Computed values

rhombohedral Sn2HgI4 (R-3m, rhombohedral) was studied in r²SCAN+rVV10, where its CBM effective mass equals 0.34 m_0. Within r2SCAN meta-GGA, monoclinic Pd2LaH3 (Cc, monoclinic) is found to have an energy above hull (E_hull) of 54 meV atom⁻¹, an E_coh of 3.72 eV atom⁻¹ and a crystal density of 7.43 g cm⁻³. monoclinic BiBa3O6 (P21/c, monoclinic) was studied in r2SCAN meta-GGA, where its bulk modulus equals 82 GPa. trigonal CrCdKCl6 (P-31c, trigonal) was studied in r²SCAN+U+rVV10, where its EFG Vzz (Cr) equals -0.01 ×10²¹ V/m², its electric field gradient asymmetry η at the chromium nucleus equals 0.34, its Cr NQCC (absolute value) equals 0.035 MHz, its maximum chromium nuclear quadrupole resonance (NQR) frequency equals 0.018 MHz, its EFG Vzz (Cl) equals 10.2 ×10²¹ V/m² and its electric field gradient asymmetry η at the chlorine nucleus equals 0.99. monoclinic EuYAl6B8O24 (C2, monoclinic) was studied in HSE06 hybrid DFT, where its calculated energy band gap equals 2.9 eV. monoclinic ScCo2RbCl8 (C2/m, monoclinic) was studied in r²SCAN+U+rVV10, where its hole effective mass at 20° from the a* axis equals 7.7 m_0, its mh* (∥ b) equals 10 m_0 and its effective mass of holes at 20° to the c-axis equals 29 m_0. Fe2Ir3 (R-3m) was studied in r2SCAN meta-GGA (remark: metallic, and in good metals electrons carry most of the heat), where its ratio of bulk modulus to shear modulus equals 1.94, its longitudinal sound velocity vL equals 5.24 km s⁻¹, its speed of sound (transverse waves) equals 2.89 km s⁻¹, its average elastic wave velocity vm equals 3.22 km s⁻¹, its Debye temperature TD equals 403 K and its minimum phonon thermal conductivity equals 1.1 W/m-K. Rb4AsCl (I41/amd) was studied in r²SCAN+rVV10 shifted to the HSE06 gap, where its calculated blueshift of the absorption onset from the bandgap equals 0.20 eV, its absorption threshold for vertical transitions at α = 10 μm⁻¹ equals 1.71 eV, its direct optical absorption coefficient α at λ = 589 nm equals 22 per μm and its ideal solar cell efficiency for a 0.5 μm thick absorber with direct absorption only equals 14.6 %. Within r²SCAN+rVV10, triclinic C7H5Br2NO2 (P-1, triclinic) is found to have an n-type DOS effective mass of 14 m_0, a NC (300 K) of 1.3e+21 cm^-3, an energy difference between the first and second conduction bands of 0.00 eV, an effective mass of a hole (m*h) of 3.6 m_0, a hole density-of-states effective mass of 3.3 m_0 and a valence band effective density of states Nv at 300 K of 1.5e+20 cm^-3. Within r²SCAN+rVV10, monoclinic AgSr6N (C2/m, monoclinic) is found to have a modulus of rigidity (G) of 10.1 GPa, a Young's modulus of 25.7 GPa, a Poisson ratio of 0.27, a crystal density of 3.42 g cm⁻³, a K of 18.0 GPa and an AU of 0.56. tetragonal Ir4GdB4 (P42/n, tetragonal) was studied in r2SCAN meta-GGA, where its bulk modulus equals 249 GPa. Ag3(AsF6)F2 (C222) was studied in r²SCAN+rVV10 shifted to the HSE06 gap, where its absorption threshold for vertical transitions at α = 1 μm⁻¹ equals 3.32 eV, its calculated blueshift of the absorption onset from the bandgap equals 0.20 eV, its absorption threshold for vertical transitions at α = 10 μm⁻¹ equals 5.46 eV, its direct optical absorption coefficient α at λ = 589 nm equals 0.00 per μm and its ideal solar cell efficiency for a 0.5 μm thick absorber with direct absorption only equals 2.2 %. monoclinic MgBiRbTe3 (P21/m, monoclinic) was studied in r²SCAN+rVV10 shifted to the HSE06 gap, where its calculated blueshift of the absorption onset from the bandgap equals 0.27 eV, its absorption threshold for vertical transitions at α = 10 μm⁻¹ equals 2.40 eV, its direct optical absorption coefficient α at λ = 589 nm equals 0.00 per μm and its ideal solar cell efficiency for a 0.5 μm thick absorber with direct absorption only equals 15.7 %. Within r²SCAN+rVV10, monoclinic Pd2NiSe6 (C2/m, monoclinic) is found to have an unscreened Drude plasma frequency ħω_p of 2.34 eV, a lowest unscreened intraband plasma energy over electric-field directions of 2.23 eV, a lowest plasmon frequency of 19.82 eV, a fraction of incident sunlight absorbed by an opaque specimen of 47 %, a daylight transmission at 10 nm thickness of 20 % and a hyperbolic window width of 0.00 eV. hexagonal AlAgSc (P63/mmc, hexagonal) was studied in r2SCAN meta-GGA, where its CIELAB lightness L* equals 75, its a* value equals 6, its color parameter b* equals 9 and its CIELAB chroma C* equals 11. Within r2SCAN meta-GGA, trigonal RuAlPbO6 (P-31c, trigonal) is found to have an n-type DOS effective mass of 3.1 m_0, a NC (300 K) of 1.3e+20 cm^-3, a CB1–CB2 separation within the CBM spin channel of 0.00 eV, an effective mass of a hole (m*h) of 4.7 m_0, a hole density-of-states effective mass of 5.7 m_0 and a valence band effective density of states Nv at 300 K of 3.4e+20 cm^-3.